Simulation summary

* BaAg4O3 in P-6c2, No. 188: r2SCAN atomic volume 17.0 Å^3/atom
* Ni5B3 in C2/c, No. 15: r2SCAN atomic volume 8.5 Å^3/atom